DFT results

crystal & case & functional & remark & result \\
\hline
thermal atomic layer deposition of iridium from Ir(cod)Cp and CH3OH on the Ir(111) surface & doses: 10 Pa for 2 s then 100 Pa for 10 s, with 5 s purges, cod: 1,5-cyclooctadiene & a mean-field microkinetic model on r2SCAN+rVV10//rev-vdW-DF2 (worse than guessing on published processes) & this model missed its lab check; the model has no sink for the precursor's carbon, so any that stays limits growth; no growth of Ir, with solid C favoured; that may be false, as this functional puts deposition too far uphill & net Ir growth per cycle at 100 °C 0.00 atoms/nm²; net Ir growth per cycle at 200 °C 0.00 atoms/nm²; net Ir growth per cycle at 400 °C 0.00 atoms/nm² \\
thermally activated ALD of IrSi using IrCl(CO)3/SiCl4/H2 cycles on IrSi(011) terminated by silicon (cell edges b < a < c) & doses: 10 Pa for 2 s then 100 Pa for 10 s then 100 Pa for 10 s, with 5 s purges & a mean-field microkinetic model on rev-vdW-DF2 (worse than guessing on published processes) & this model missed its lab check; growth from the precursor alone may be false; the model has no sink for the precursor's carbon, so any that stays limits growth; some by-products' volatility is assumed; saturation is unsure, as dense layers rebuild the surface; self-limited growth, off the film's composition & net Ir growth per cycle at 200 °C 3.5 atoms/nm²; net Si growth per cycle at 200 °C 0.00 atoms/nm²; net Ir growth per cycle at 300 °C 8.4 atoms/nm²; net Si growth per cycle at 300 °C 0.00 atoms/nm² \\